Calculated properties

Cd4SeS3 (P-4m2) by r2SCAN+rVV10 -> volumetric mass density 5.02 g/cc, energy above the lowest-energy combination of other phases 5 meV/atom, cohesive energy 2.92 eV/atom
trigonal PmCu2BS4 (P3_121), temperature: 300 by r2SCAN -> κph ∥ c (300 K, BTE, r2SCAN) 2.02 W/mK
tetragonal Ag3AuGa4Te8 (P-4), temperature: 300 by Boltzmann equation in r2SCAN+rVV10 -> mean phonon thermal conductivity κph at 300 K calculated using r2SCAN with van der Waals corrections 0.61 W/mK, lattice thermal conductivity along the least conductive direction at 300 K (BTE, r2SCAN) 0.51 W/mK, lattice thermal conductivity anisotropy ratio κ_max/κ_min at 300 K (BTE, r2SCAN) 1.29, average relative linewidth ⟨Γ/ω⟩ at 300 K from the r2SCAN phonon Boltzmann equation 5.13 %
(41-50)-oriented rhombohedral LiCo3Ni4Si14 surface (R3), without spin polarization by r2SCAN -> surface energy σ 1.43 J/m²
rhombohedral Sc4Zr3O12 (R3) by r2SCAN -> heat of formation -3.80 eV/atom
cubic As4O6 by HSE06+D3 -> calculated smallest direct gap 5.49 eV, volumetric mass density 4.05 g/cc; vs measured: band gap 4.0 eV (senarmontite type), density 3.86 g/cm³ (arsenolite, 298 K)
orthorhombic KBaBiUO7 (Imma), temperature: 900, bands: hse06, doping: 19 by Boltzmann transport at a constant relaxation time (r2SCAN's bands fitted to HSE06's, with spin-orbit coupling) -> thermopower at n = 10¹⁹ cm⁻³ and T = 900 K within the constant scattering time approximation -572 uV/K, m*_cond (10¹⁹ electrons/cm³, 900 K) 2.02 m_e, electron Fermi-surface complexity factor (carrier density 10¹⁹ cm⁻³, T = 900 K) 1.7, n-type PF_max (900 K, τ = 10 fs) 42.8 μW/(cm K²), doping-optimised n-type power factor along the most favourable axis at 900 K for a 10 fs scattering time 125.9 μW/(cm K²), thermoelectric power factor (PF) anisotropy ratio, best/worst axis, with electron doping optimized for the best axis (T = 900 K) 115.4
orthorhombic Sc2SnS5 (Imm2) by r2SCAN -> atomic volume 23.1 A^3/atom
CoZn3 (R3), (0001) surface by r2SCAN -> surface energy σ 1.37 J/m²
orthorhombic Cs2K4Pd3C6 (C222_1) by Slack's formula on r2SCAN's elastic constants -> lattice thermal conductivity at 300 K from the Slack model 0.2 W/mK
(010)-oriented orthorhombic Ta3B4 surface (Immm) by r2SCAN -> surface energy σ 3.74 J/m²
orthorhombic Sr3Cu2O6 (Cmmm) by HSE06+D3 -> net spin moment 0.00 μ_B/atom
(10-10)-oriented rhombohedral Os4AlSi3 surface (R3) by r2SCAN -> surface energy σ 2.67 J/m²
orthorhombic Mn2FeB4 (Immm) by PBEsol -> phonon-limited resistivity along the most conductive direction at 300 K 56.63 μΩ-cm, average phonon-limited current spin polarization 45 %, absolute value of the average spin polarisation of the phonon-limited current 45 %, highest spin polarisation of the phonon-limited conductivity along any direction 54 %
hexagonal Ti3Se4 (P6_3/m) by PBEsol -> shear elastic modulus 48 GPa, E-modulus 116 GPa
cubic ScPtBi (F-43m) by r2SCAN, with independent particles -> film extinction coefficient at 365 nm 2.33, refractive index n of the film at 365 nm 2.94